{"formula": "As on Ga's site near the interface of pseudomorphic In0.5Ga0.5As on InP(001)", "case": "5.2 Å into the In0.5Ga0.5As from interface 1, at a site bonded to 4 As", "xc": "HSE06", "remark": "one site in one model; this method missed its lab check", "isotropic 75As hyperfine parameter at the most spin-polarized atom in charge state +1 [MHz]": 251.0}
{"formula": "a regular As-As bond with added Cl near the interface of Al2O3 on As-terminated In0.5Ga0.5As(001)", "case": "1.2 Å into the In0.5Ga0.5As from interface 1, the upper As-terminated (001) face of In0.5Ga0.5As against Al2O3", "xc": "HSE06", "remark": "one site in one model; this method missed its lab check", "isotropic 75As hyperfine parameter at the most spin-polarized atom in charge state +2 [MHz]": 92.6}